DFT results

nickel monoaluminide (NiAl) (Pm-3m), (2 2 -1)-oriented surface, unreconstructed, vicinal to (110), most stable step-edge termination (PBEsol, mid-range chemical potentials), lowest-coordinated atom 7-fold Al, excess of 0.5 Al atoms per period relative to bulk plus terraces by r2SCAN+rVV10 on rescaled PBEsol geometries (remark: not checked against measurements) -> surface energy (chemical potentials midway between the pure elements' limits) 2.24 J/m²
a free-standing (001) film of 4 cation layers cut from antipolar orthorhombic (Pbca) ZrO2, indexed on a 10.1 × 5.3 × 5.1 Å cell, bare by r2SCAN on r2SCAN+rVV10 geometries (remark: not checked against measurements; it may have no barrier to the lower form; only metastable) -> surface energy (mean of both faces) 1.76 J/m², energy relative to the bulk monoclinic (P21/c) phase 768.0 meV per cation, magnitude of the difference between its faces' vacuum levels 0.00 eV
diplatinum silicide (Pt2Si) (I4/mmm), (100) surface plane, axes: 4.0 × 4.0 × 6.0 Å by rev-vdW-DF2 (remark: not checked against measurements) -> surface energy 1.76 J/m²
trimolybdenum silicide (Mo3Si) (Pm-3n), (110) surface plane, outer planes as cut: Si2/Mo2/Mo2/Mo2 at depths of 0.0/0.9/1.7/2.6 Å by rev-vdW-DF2 (remark: not checked against measurements) -> surface energy (at mid-range chemical potentials) 2.30 J/m², surface energy (Si-poor limit) 2.42 J/m², surface energy (Si-rich limit) 2.18 J/m²